## LiAg$_{4}$Sb (space group Cmmm), neutral Li vacancy (VLi)
r2SCAN with the RPA's correction results
RPA-corrected E$_{f}$(V_Li): 1.58 eV